r²SCAN+rVV10 gives a neutral Mg atom on Ga's site in clean GaAs(110) surface (cell cross-section 1.35 nm² parallel to the surface) (remark: this method missed its lab check) a ΔE<sub>seg</sub> from layer 6 to the surface layer, negative when the atom prefers the surface layer of -0.17 eV, an E<sub>seg</sub>(6→2), negative = favourable of -0.18 eV, a total-energy difference E<sub>3rd</sub> layer − E<sub>6th</sub> layer of -0.03 eV and a fourth-layer segregation energy, referenced to the sixth layer, negative if favourable of -0.01 eV.
r²SCAN+rVV10 predicts that the band of the scissor of CH2 bonded to two C (mixed with the antisymmetric deformation of CH3 bonded to C; one mode per cell) at the reacting site before the step O-H* + O-Si(nPr)Cl2* → (O)2Si(nPr)Cl* + HCl (earlier: Si(nPr)Cl3 binds at O-H and loses Cl as HCl) on amorphous SiO2 with 4.1 OH per nm² (1.5 nm² cell) (remark: not checked against measurements; one small patch, and a learned potential made the glass) has an IR band intensity per simulation cell (electric field along the surface normal) of 0.0 km/mol.
LAK on r²SCAN geometries gives a Zn atom (bonded to 5 O; 3.54 Å from the defect) at an O vacancy with one H 2.7 Å away (charge -1; as H on metal; the missing O was bonded to 1 In and 3 Zn; the metals nearest to the vacant site are In at 1.4 Å, Zn at 2.2 Å, Zn at 2.4 Å, Zn at 3.0 Å and In at 3.2 Å) in InGaZnO<sub>4</sub> in the amorphous phase (remark: such values missed their lab check; a learned potential made the glass; metals trap two of the electrons, and in HSE06 such forms are almost never as stable as charge +1; includes a lasting rearrangement of the glass; the sign means little, as η is near 1) a C_Q (e²qQ/h) of ⁶⁷Zn of -8.1 MHz.
rev-vdW-DF2//r²SCAN+rVV10 gives hexafluoroacetylacetone (enol) adsorbed on GaN(0001), with NH2 on three in four of the top Ga atoms and NH3 on the rest (coverage 0.95 per nm², reacted: split into C5HO2F6 (unbound) and H (on N), 1 O-H bond opened) (remark: not checked against measurements; the slab has an unscreened polarization field; other products may be lower) a reactive chemisorption energy, gas-phase reference (negative = exothermic) of -1.15 eV.